Simulation summary

rubidium indium oxide RbIn3O5 [Pnma, no. 62] | r²SCAN | density 6.19 g/cm³ | energy above competing phases -4 meV/atom | cohesive energy 4.27 eV/atom
CaYAl4 [F-43m] | r²SCAN | density 3.19 g/cm³ | energy above competing phases 17 meV/atom | cohesive energy 3.89 eV/atom | states at Fermi level 0.50 per eV per atom
HgCdSeS [R3m, no. 160], temperature: 300, mass of: Hg, mass: 112.4 | Boltzmann equation in r2SCAN, with Hg's mass set to 112.4 | share of the lattice thermal conductivity that is tunnelling between modes at 300 K by the Boltzmann equation in r2SCAN, with one element's mass changed 7.34 % | share of the heat-carrying phonons' scattering that is by four-phonon collisions at 300 K by the Boltzmann equation in r2SCAN, with one element's mass changed 46.1 % | free path beyond which half of the heat is carried at 300 K by the Boltzmann equation in r2SCAN, with one element's mass changed 7.6 nm | lattice thermal conductivity along a at 300 K by the Boltzmann equation in r2SCAN, with one element's mass changed 1.42 W/(m K) | lattice thermal conductivity along b at 300 K by the Boltzmann equation in r2SCAN, with one element's mass changed 1.42 W/(m K) | lattice thermal conductivity along c at 300 K by the Boltzmann equation in r2SCAN, with one element's mass changed 1.03 W/(m K)
LaSc(BO3)2 [R-3, no. 148], wavelength: 589 | HSE06 with independent particles | absorption coefficient at 589 nm on HSE06's bands 0 per μm | electronic permittivity by independent particles on HSE06's bands 3.13 | Abbe number on HSE06's bands 55.4
Y2C2Te [C2/c] | the Boltzmann equation for a metal (r2SCAN, scaled by Ziman's formula, with PBEsol's spin-orbit correction) | phonon-limited resistivity at 77 K by Ziman's formula in r2SCAN, with any correction for spin-orbit coupling 35.92 μΩ cm
intermetallic ScCu3Al2 [P63/mmc, no. 194] | r²SCAN | product of λ and the phonons' mean square energy in r2SCAN, with any correction for spin-orbit coupling 117 meV² | logarithmic mean energy of the phonons that couple in r2SCAN, with any correction for spin-orbit coupling 19.4 meV | thermodynamic critical field at 0 K 0 mT
palladium cadmium phosphide Pd5CdP [P4/mmm, no. 123], (100) facet | r²SCAN | surface energy 1.5 J/m2
B20 RuSi, (221) facet | r²SCAN (remark: may be polar) | surface energy 2.5 J/m2
intermetallic Ce3Pt3Bi4 [I-43d, no. 220], spin-restricted | r²SCAN | formation energy -1.0 eV/atom
LiGe2Te3 [C2/m, no. 12], temperature: 300 | Boltzmann equation in PET-MAD, on a structure that the potential relaxed and DFT didn't | mean width of the phonons, as a share of their frequency, at 300 K by the Boltzmann equation in a learned potential 23.91 %
TiO [P-62m] | PBEsol | phonon-limited resistivity at 300 K 24 μΩ cm; vs measured: TiO (phase not stated): resistivity = 170 μΩ cm
wollastonite-type CaGeO3 | r²SCAN | bulk modulus 88 GPa; vs measured: bulk modulus = 82 GPa (wollastonite)
ScCoSn [Pnma] | r²SCAN | volume 19 Å³/atom
chalcopyrite-type CuPN2 | a thermal average over PBEsol's bands (fitted to HSE06's, with spin-orbit coupling) | electrons' conductivity mass 0.39 mₑ
arsenopyrite-type FeAsTe | r²SCAN | shear modulus 99 GPa | Young's modulus 232 GPa
CdGa4As4S [R3m, no. 160] | r2SCAN+rVV10 | lattice thermal conductivity along a at 300 K by the Boltzmann equation in r2SCAN 19.16 W/(m K) | lattice thermal conductivity along b at 300 K by the Boltzmann equation in r2SCAN 19.16 W/(m K) | lattice thermal conductivity along c at 300 K by the Boltzmann equation in r2SCAN 9.19 W/(m K) | free path beyond which half of the heat is carried at 300 K by the Boltzmann equation in r2SCAN 91.8 nm | mean lattice thermal conductivity with one isotope of each element at 300 K by the Boltzmann equation in r2SCAN 16.20 W/(m K) | share of the heat-carrying phonons' scattering that is by four-phonon collisions at 300 K by the Boltzmann equation in r2SCAN 13.4 %